Calculated properties

formula  symmetry  system  functional  work function [eV]
SrPd2Ge2 (103) surface  I4/mmm  terminated by Pd over Ge  r2SCAN  3.63
CoSn-type RhPb (10-11) surface  -  terminated by Pb over RhPb  r2SCAN  4.11
Sc6CN2 (001) surface  C2/m  terminated by a half-occupied layer of N over Sc, Sc and C  r2SCAN  3.32
Ti4C3N (01-12) surface  R-3m  terminated by a half-occupied layer of C over 2 Ti  r2SCAN  4.50